Calculated properties

When Zn substituting for Co (3-fold site) in Mn2Co21B6 (Fm-3m) (1 in 21) is calculated with SOGGA11, the density of states within about 0.4 eV of the Fermi energy is 1.275 states/eV per atom, the DOS spin polarization near E<sub>F</sub> is -21.21 %, the net μ<sub>spin</sub> per cell is 24.46 μ_B and the largest on-site spin moment is 2.827 μ_B.